Simulation summary

Calculations on an F atom (bonded to Hf of the surface; F-surface Hf 1.90 Å) of reacted NF3 (split into NO (with O from the slab, with no bond to the surface) and 3 × F (on Hf)) on fluorinated m-HfO2(001) with 7.6 bridging F/nm² (coverage 0.95 per nm²) with HSE06 ΔSCF on r2SCAN+rVV10 geometries (remark: its lab check passed, but had no case like this; one of several forms of this termination; the surface is metastable, as it has a lower form; other products may be lower) yield a BE(F 1s) relative to E_vac of the surface prior to adsorption (single-line experimental calibration) of 689.70 eV.